Simulation summary

substrate-free HfO2 film with a thickness of 8 cation layers, cut parallel to the (101) plane of the polar Pca21 crystal, polar axis ∥ c, surface O-to-F exchange (2 F per O) at a coverage of 1 exchanged O per 36 Å² on each face / r²SCAN+rVV10 (remark: not checked against measurements; includes the effect of the field from its faces' net charge; the bare film is only metastable; it may have no barrier to the lower form; only metastable) / total-energy change per oxygen atom of the bare film replaced by 2 F, with uptake of HF and release of H2O (exothermic if negative) -3.419 eV
substrate-free ZrO2 film with a thickness of 12 cation layers, cut parallel to the (001) plane of the polar Pca21 crystal, polarization along c, 1 OH⁻ adsorbed on the positive surface and 1 H⁺ on the negative surface per 27 Å² cell / r²SCAN+rVV10 (remark: not checked against measurements; rough, as the bare film leaves this phase) / E_ads per charge pair put on the faces of the bare film by taking up H2O (negative if favourable) -1.664 eV
free-standing Hf0.5Zr0.5O2 slab (parent phase: tetragonal P42/nmc, orientation: (101), cation layers: 5), hkl relative to a 3.6 Å × 3.6 Å × 5.2 Å cell, alternating Hf and Zr cation planes, each surface covered with 3 NH3 per 45 Å² cell / PBEsol on r²SCAN+rVV10 geometries (remark: not checked against measurements; the bare film is only metastable; it may have no barrier to the lower form; only metastable) / average adsorption energy E_ads per NH3 molecule, referenced to the clean slab (negative if favourable) -0.927 eV